First-principles data

| formula | system | functional | remark | result |
|---|---|---|---|---|
| substitutional Cl at the O site in low-density amorphous InGaZnO4 (ρ = 5.53 g/cm³) | at an O site originally bonded to Ga at 1.86 Å, Zn at 1.94 Å, In at 2.32 Å, In at 2.40 Å, Fermi level at the conduction band minimum, against ½Cl2 and ½O2 | DD-PBE0 | a learned potential made the glass; not checked against measurements; one site in one model; a lower form of another sort isn't counted | energy of formation for charge state +1 2.57 eV |
| initially clean RuAl(110) after adsorption of 12.0 O atoms per nm² | removal of one surface atom as AlO(g), 1.00 nm² cell | rev-vdW-DF2//r²SCAN+rVV10 | not checked against measurements; a rebuilt layer, which a real surface needn't reach; an upper bound; r2SCAN+rVV10's magnetism here may be an artefact; this coverage is unstable against its neighbours, or a lower structure was missed | ΔE_removal at the most favorable site found, with any ligands drawn from the surface 7.73 eV |